Crystal; Space group; Case; Functional; Result
Sc2Ir5Ge; Pbam, orthorhombic; -; DFT-r2SCAN; formation energy -0.8 eV per atom
Zr2Ti2Mo; R-3m, rhombohedral; -; DFT-r2SCAN; bulk modulus 121 GPa
CsCd2InTe4; P3121, trigonal; -; DFT-HSE06; computed band gap 1.3 eV
Ca2Y6SbSe7; Fm-3m; -; DFT-PBEsol; formation energy -1.8 eV per atom
Ti4C2ON; R-3m; (01-15) surface; DFT-r2SCAN; surface energy 1.8 J/m²
CuSiB6; Cmce, orthorhombic; -; r2SCAN+rVV10; net magnetic moment 0.0 μB per atom
BaLaAlSiO6; F-43m; -; DFT-r2SCAN; mass that the first step takes up from ice 7.0 %
YZr2N3; I4/mmm, tetragonal; -; linear response in PBEsol; electron-phonon coupling λ 0.59
K2MnV2O7; P-421m, tetragonal; -; r2SCAN+rVV10; "largest atomic moment 3.87 μB; magnetisation 0.00 T; lead of parallel spins over the best other order -4 meV per magnetic atom"
TaW2As3; P-6m2, hexagonal; -; r2SCAN+rVV10; bulk modulus 209 GPa
antiperovskite Mn3NiN; Pm-3m, cubic; -; DFT-r2SCAN; "gain of a non-collinear order over the lowest collinear one 17.9 meV per magnetic atom; gain of a non-collinear order with the crystal held 23.2 meV per magnetic atom; gain of a non-coplanar order over the lowest flat or collinear one 0.0 meV per magnetic atom; gain of the lowest order found, collinear or not, over the try's own 17.9 meV per magnetic atom; angle between the nearest spins that lie on no one line 120 °; net moment per magnetic atom with spins free to turn 0.00 μB"
CaLa3Rh8(10-17) surface; R3m, rhombohedral; -; DFT-r2SCAN; surface energy 1.6 J/m²